Simulation summary

Crystal  Space group  Method  Formation enthalpy [eV/atom]
Rb8O3F2  C2/m, no. 12  r²SCAN+rVV10  -1.60